Calculated properties

DFT-HSE06 gives Ag2FeCuP2O8 in #81 (remark: doubtful: it relaxed to a cell whose proportions differ from the given one's by over 8%) a computed VBM–CBM gap of 1.51 eV.
HSEsol predicts that YLu5Ru4Ni2 in I4/mmm has a computed VBM–CBM gap of 0.00 eV.
v2-sregTM gives Zr2Pt3S5Se5 in P3m1 a computed VBM–CBM gap of 0.23 eV.
HISS gives Cd3PbSe2Te2 in Fmm2 a computed VBM–CBM gap of 1.99 eV.
LAK gives NbWSe5 in #11 a computed VBM–CBM gap of 0.00 eV.
r²SCANh predicts that P8Se11O in #1 has a computed VBM–CBM gap of 2.61 eV.
DFT-PBEsol gives Co6HfGe4 in #187 a computed VBM–CBM gap of 0.00 eV.
sX-LDA gives ZrRuFeSn in #215 a computed VBM–CBM gap of 1.34 eV.